DFT results

With PBEsol, we obtain for Pd$_{2}$Pt$_{2}$CoNi (P2$_{1}$/m) (2:2 superlattice) a mean bond length at the Pt site for 12-fold coordination of 2.688 angstrom and a mean bond length at the Pd site for 12-fold coordination of 2.706 angstrom. Calculations on CoCuPtAl$_{2}$ (Pmn2$_{1}$) (2:2 superlattice) with r²SCAN yield a mean bond length at the Pt site for 12-fold coordination of 2.701 angstrom.